Calculated properties

| Crystal | Space group | System | Functional | Result |
|---|---|---|---|---|
| MgZrZn2 | Fm-3m | (110) surface, 11.5 Å film | r2SCAN+D3(BJ) | mean density of states in a window of roughly ±0.2 eV centred on EF 0.486 states/eV per atom |
| CoInTi₂ | C2/m | (1 0 0) surface, slab thickness = 12.3 Å | r²SCAN | E_surf 1.73 J/m2 |
| Pb4Sn2S3Se3 | Pmm2 | Bi substituting for Sn (next to 4 S and 2 Se), 1 in 4 | PBEsol | computed electronic gap between occupied and empty levels 0.000 eV |
| La4RhPd | P4/mcc | (101) surface, 9.5 Å film | r²SCAN | electron work function 2.70 eV |
| SrVZnF6 | P312 | - | HSE06 | E_f -3.27 eV atom⁻¹ |
| TiAl2 | I41/amd | Sb substituting for Al (next to 8 Al and 4 Ti), 1 in 16 | PBEsol | lattice parameter a 3.962 Å; cell parameter along the c axis 24.29 Å; average distance from the dopant site to its 12 nearest neighbors 2.851 Å; relative change in volume per atom 2.138 % |
| AlCInSc₂ | P4/mmm | - | r²SCAN | lattice parameter a 4.609 Å; cell parameter along the c axis 4.003 Å |
| Zr2TaMoC4 | P1 | neutral H interstitial, 32-atom cell | HSE06 | mean density of states in a window of roughly ±0.4 eV centred on EF 0.233 states/eV per atom |
| In₃Rh₂ | P3̄m1 | - | PBEsol | cell volume per atom 18.9 Å³/atom |
| Cl₃Li₆N | P3̄m1 | (112̄0) surface, slab thickness = 3.6 Å | TASK | VBM depth below vacuum 2.82 eV |
| VAu15Cu16 | I4/mmm | - | HSE06 | mean density of states in a window of roughly ±0.4 eV centred on EF 0.235 states/eV per atom; spin polarization near the Fermi level 1.75 %; maximum site-projected spin moment 2.671 μB |
| MoS₂Se₂W | P2/m | - | HSE06+D3 | strong optical absorption onset E_onset at 10 μm⁻¹ 2.344 eV; power reflection coefficient at 589 nm 34.98 %; index of refraction at 589 nm 3.895; Im(ñ) at 589 nm 0.022; index of refraction at 193 nm 2.634; Im(ñ) at 193 nm 2.108 |